Calculated properties

With r2SCAN and r2SCAN+rVV10, we obtain for Se2S in P1 a static dielectric constant κ of 6.
With DFT (r2SCAN), we obtain for AuIn3O6 in P-1 a gold phonon band centre of 161 cm^-1, an indium phonon band centre of 166 cm^-1 and an oxygen phonon band centre of 438 cm^-1.